Simulation summary

formula  space group  system  theory  result
Al5Ni2Co5  No. 5  neutral cobalt-on-nickel antisite defect (Co_Ni), supercell size: 36 atoms  DFT (PBEsol)  density of states within about 0.4 eV of the Fermi level 0.942 states/eV per atom; spin polarisation near the Fermi level -38.22 %; net spin moment of the cell 16.81 μB; largest spin moment on one atom 1.371 μB
Nb2Se  P4/nmm  sheet, 3 layers  r2SCAN-L  calculated band gap 0.00 eV